## aqueous conversion of [Ge(C2H5NO2)(OH)(H2O)]⁺ (trigonal pyramidal, singlet, ligand bound by 1 carboxyl O, protonated at amine N) to [Ge(C2H4NO2)(H2O)2]⁺ (seesaw, singlet, ligand bound by 1 amine N and 1 carboxyl O), balanced by liquid water; ligand, in any protonation state: glycinate
LC-ωPBE-D3(BJ)/SMD//B3LYP-D4 with no outer waters results
remark: not checked against measurements
Gibbs energy change under standard-state conditions at 25 °C: 6.7 kJ mol⁻¹

## aqueous conversion of [WO3(C2H4NO2)2]²⁻ (distorted octahedral, singlet, ligand bound by 2 amine N and 1 carboxyl O) to [WO2(C2H4NO2)2(OH)2]²⁻ (octahedral, singlet, ligand bound by 2 amine N), balanced by liquid water; ligand, in any protonation state: glycinate
PBE0-D3(BJ)/SMD//B3LYP-D4 with no outer waters results
remark: not checked against measurements
Gibbs energy change under standard-state conditions at 25 °C: 30.3 kJ mol⁻¹

## aqueous conversion of [Co(NO3)(OH)(H2O)4]⁺ (octahedral, singlet, ligand bound by 1 O) to [Co(NO3)(OH)(H2O)3]⁺ (octahedral, quintet, ligand bound by 2 O), balanced by liquid water; ligand, in any protonation state: nitrate
ωB97M-V/SMD//B3LYP-D4 with no outer waters results
remark: not checked against measurements; a closed shell was kept, though an open one is lower
Gibbs energy change under standard-state conditions at 25 °C: 1.5 kJ mol⁻¹

## aqueous conversion of [La(C3H2O4)(OH)(H2O)6] (distorted dodecahedral, singlet, ligand bound by 1 carboxyl O) to [La(C3H2O4)(OH)(H2O)5] (dodecahedral, singlet, ligand bound by 2 carboxyl O), balanced by liquid water; ligand, in any protonation state: malonate
PBE0-D3(BJ)/SMD//B3LYP-D4 with no outer waters results
remark: not checked against measurements
Gibbs energy change under standard-state conditions at 25 °C: 2.7 kJ mol⁻¹

## aqueous conversion of [Co(C6H6O7)(H2O)3]⁺ (octahedral, singlet, ligand bound by 1 alcohol OH and 2 carboxyl O, protonated at carboxyl O and coordinated alcohol O) to [Co(C6H7O7)(OH)(H2O)2]⁺ (octahedral, quintet, ligand bound by 1 alcohol OH and 2 carboxyl O, protonated at carboxyl O ×2 and coordinated alcohol O), balanced by liquid water; ligand, in any protonation state: citrate
ωB97M-V/SMD//B3LYP-D4 with no outer waters results
remark: not checked against measurements; a species may have a lower form
Gibbs energy change under standard-state conditions at 25 °C: 61.6 kJ mol⁻¹

## aqueous conversion of [Mo(C6H4O2)(OH)2(H2O)2] (distorted octahedral, triplet, ligand bound by 2 phenolic O) to [MoO(C6H4O2)(H2O)2] (square pyramidal, singlet, ligand bound by 2 phenolic O), balanced by liquid water; ligand, in any protonation state: catecholate
r2SCAN-D4/SMD//B3LYP-D4 with no outer waters results
remark: not checked against measurements
Gibbs energy change under standard-state conditions at 25 °C: 43.3 kJ mol⁻¹

## aqueous conversion of [Hg(C5H7O2)(H2O)3]⁺ (roughly seesaw, singlet, ligand bound by 1 C) to [Hg(C5H7O2)(H2O)]⁺ (linear, singlet, ligand bound by 1 C), balanced by liquid water; ligand, in any protonation state: acetylacetonate
ωB97M-V/SMD//B3LYP-D4 with no outer waters results
remark: not checked against measurements
Gibbs energy change under standard-state conditions at 25 °C: -3.6 kJ mol⁻¹

## aqueous conversion of [MoO(C2H3O2)(OH)2(H2O)2] (distorted octahedral, doublet, ligand bound by 1 carboxyl O) to [MoO(C2H3O2)(OH)2(H2O)] (square pyramidal, doublet, ligand bound by 1 carboxyl O), balanced by liquid water; ligand, in any protonation state: acetate
LC-ωPBE-D3(BJ)/SMD//B3LYP-D4 with no outer waters results
remark: not checked against measurements
Gibbs energy change under standard-state conditions at 25 °C: -11.5 kJ mol⁻¹